First-principles data

r²SCAN gives CaRh2Ga5 in Immm, #71 a Fermi-level density of states of 0.37 per eV per atom.
r²SCAN gives Sc6Rh7Al16 in Fm-3m, #225 an elastic stiffness C11 of 211 GPa, an elastic stiffness C12 of 102 GPa and an elastic stiffness C44 of 94.6 GPa.
r²SCAN+rVV10 shifted to the HSE06 gap gives C8H16Cl2S2Se in C2/c, #15 a refractive index at 589 nm at 10° to the c axis of 1.79, a refractive index at 589 nm for light polarized along b of 2.11 and a 589 nm refractive index along an indicatrix axis inclined at 31° to a of 2.19.
r²SCAN predicts that LaYGa2 in P4/mmm, #123 has a La 5d electron count per atom (filled states) of 2.2, an EF-referenced center of mass of the occupied La 5d partial DOS of -1.91 eV, a La 4f electron count per atom (filled states) of 0.2, an EF-referenced center of mass of the occupied La 4f partial DOS of -1.04 eV, an Y 4d electron count per atom (filled states) of 2.1 and an EF-referenced center of mass of the occupied Y 4d partial DOS of -2.20 eV.
r²SCAN+rVV10 shifted to the HSE06 gap gives KNa4GeAs3 in Pnma a n∞ of 2.66, an optical dielectric constant of 7.09, an index of refraction n for 589 nm light of 3.28, a Δn (long-wavelength limit) of 0.652, an optical anisotropy Δn (589 nm) of 1.264 and a direct absorption edge (α = 1 μm⁻¹) of 1.68 eV.
r²SCAN gives InRhO3 in Pnma, #62 an average QTAIM charge of In of 1.97 e, an average QTAIM charge of Rh of 1.36 e and an average QTAIM charge of O of -1.11 e.
r²SCAN+rVV10 shifted to the HSE06 gap gives C5H9CdClN2S3 in P-1, #2 a direct absorption edge (α = 1 μm⁻¹) of 5.05 eV, a computed absorption onset relative to the band gap of 0.15 eV, a direct absorption edge (α = 10 μm⁻¹) of 5.25 eV, a linear absorption coefficient (direct transitions, 589 nm) of 0.00 per μm and an ideal solar cell efficiency for a 0.5 μm thick absorber with direct absorption only of 0.0 %.
r²SCAN+U gives iron vanadate in C2/m, #12 a minimum V–O interatomic distance of 1.65 angstrom and a minimum Fe–O interatomic distance of 1.92 angstrom.
r²SCAN+rVV10 shifted to the HSE06 gap predicts that PdSCl4 in C2/c, #15 has a refractive index at 589 nm at 31° to the c axis of 1.31, a refractive index at 589 nm for light polarized along b of 1.42 and a 589 nm refractive index along an indicatrix axis inclined at 45° to a of 1.81.
r²SCAN gives Sr15Ca4Mg in P4/mmm a principal component of the electric field gradient at the magnesium site of 0.44 ×10²¹ V/m², a Mg-site field-gradient asymmetry parameter of 0.00, an abs(CQ) for Mg of 2.10 MHz and a position of the highest-frequency peak in the magnesium NQR spectrum of 0.629 MHz.
r²SCAN+U shifted to the HSE06 gap predicts that MgTi3V5O16 in P1, #1 has a refractive index at 589 nm at 54° to the c axis of 1.67, a refractive index at 589 nm at 44° to the c axis of 2.29 and a n (λ = 589 nm, E at 24° to b) of 2.82.
r²SCAN predicts that LiCaMgSiN3 in C2/m has an elastic stiffness C46 of 9.2 GPa.
r²SCAN gives TiRh6Ga in P4/mmm, #123 an interband ε2 at 3 eV of 24 and an interband ε2 at 5 eV of 6.6.
r²SCAN predicts that SrMgAu in P-62m, #189 has an unscreened plasma energy of the conduction electrons of 3.81 eV, a minimum unscreened plasma energy over polarizations of 3.46 eV, a lowest-energy plasmon of 4.01 eV, an extent of the optically clear region above the plasmon energy of 0.00 eV, a Q_LSP (−ε′/ε″) at 633 nm of 0.80 and a solar absorptance αs (opaque) of 31 %.
r²SCAN+rVV10 gives Cs3Ca2USe6 in C2/m a mean Cs Bader volume of 37.4 Å³, a mean Ca Bader volume of 14.3 Å³, a mean U Bader volume of 19.8 Å³ and a mean Se Bader volume of 38.5 Å³.
r²SCAN+rVV10 gives RbBe2PuCl8 in R-3, #148 a spontaneous magnetization of 0.20 T.
r²SCAN gives TiPdSi in P21/m an interband ε2 at 0.5 eV of 33, an interband ε2 at 0.75 eV of 29, an interband ε2 at 1 eV of 29, an interband ε2 at 1.25 eV of 33, an interband ε2 at 1.5 eV of 32 and an interband ε2 at 2 eV of 26.
r²SCAN gives Rh2GaAs in P21/c a Fermi-level density of states of 0.41 per eV per atom.
r²SCAN predicts that Hf2MnCo in P4/mmm has a formation energy per atom of -0.2 eV atom⁻¹.
r²SCAN predicts that Mg2Ag5 in C2/c has a maximum ρλ over the transport axes of 15.3 ×10⁻¹⁶ Ω m².
r²SCAN gives Zr2CoPt in Amm2, #38 an average QTAIM charge of Zr of 1.57 e, an average QTAIM charge of Co of -1.19 e and an average QTAIM charge of Pt of -1.95 e.
r²SCAN predicts that Ir2Zn in Cm, #8 has a mean Ir Bader volume of 15.8 Å³ and a mean Zn Bader volume of 10.3 Å³.
r²SCAN+U predicts that Co2GeF8 in P-1, #2 has a density of states effective mass for electrons of 34 m_0, a 300 K effective density of conduction-band states NC of 5e+21 cm⁻³, an energy distance to the next-lowest conduction band with the same spin orientation of 0.02 eV, an effective hole mass for density of states calculations of 25 m_0, an effective density of states in the valence band at 300 K of 3e+21 cm⁻³ and an energy separation to the next valence band of the same spin of 0.03 eV.
r²SCAN+rVV10 gives the 121Sb Mössbauer spectrum of AuSnSb2 in Cmmm an antimony isomer shift referenced to InSb of -1.70 mm/s, a Sb quadrupole interaction eQV_zz of -3.43 mm/s, a principal component of the electric field gradient at the antimony site of 7.82 ×10²¹ V/m² and a Sb-site field-gradient asymmetry parameter of 0.42.